{"compound": "ordered Mg0.5Cd0.5Te", "space_group": "P-4m2", "method": "G₀W₀@r²SCAN (with r²SCAN's spin-orbit coupling added)", "computed direct QP gap (G₀W₀+SOC) [eV]": 2.53, "computed G₀W₀+SOC gap difference E_g(direct) − E_g(fundamental) [eV]": 0.00}
{"compound": "B1 Cu1 Pt2", "space_group": "Cmcm", "system": "(130) slab", "method": "r²SCAN", "remark": "on (130), O next to B, H to Cu and Pt", "r2SCAN dissociative adsorption energy of H2O (adjacent fragments) [eV]": -1.61}
{"compound": "Sr3ONF", "space_group": "P21/m", "method": "HSE", "V/N [Å3/atom]": 18.3}
{"compound": "Ca1 Pb1 S2", "space_group": "I41/amd", "method": "QSGW with the vertex", "vertex-corrected QSGW band gap [eV]": 2.45, "minimum vertical gap E_g,dir at the vertex-corrected QSGW level [eV]": 2.48}